{"compound": "Ba4 Ca1 Te5", "space_group": "I4/mmm", "system": "+2.4% equibiaxial strain in (110), other strain components zero", "method": "DFT (PBEsol)", "remark": "without LO-TO splitting", "highest optical phonon frequency at Γ [1/cm]": 150}